| crystal | system | functional | remark | lowest formation energy plus long-range migration barrier (charge +2) [eV] |
|---|---|---|---|---|
| O-vacancy defect in low-density a-InGaZnO4 (5.24 g cm⁻³) | average over samples, Fermi energy at the conduction band bottom, with respect to ½O2 | DD-PBE0 | a learned potential made the glass; not checked against measurements | 5.19 |